Calculated properties

crystal, symmetry, case, functional, remark, result
Ba3IrC3N3, P63/m, -, HSE06, -, computed electronic band gap 1.1 eV
(100) cobalt tellurite surface, "Pnma, #62", 12.0 Å thick film, r2SCAN, not the ground state, electron affinity 4.6 eV